{"compound": "amorphous In-Ga-Zn oxide (In:Ga:Zn = 3:2:1)", "system": "Ga atom (bonded to 4 O; 3.81 Å from the defect) at an O vacancy (charge 0; the missing O was bonded to 2 In, 1 Ga and 1 Zn; nearest metals Zn at 1.5 Å, Ga at 1.7 Å, In at 2.2 Å, In at 2.7 Å and In at 3.2 Å)", "method": "LAK on r²SCAN geometries", "remark": "such values missed their lab check; a learned potential made the glass; the sign means little, as η is near 1", "quadrupole coupling C_Q of ⁷¹Ga [MHz]": -16.8}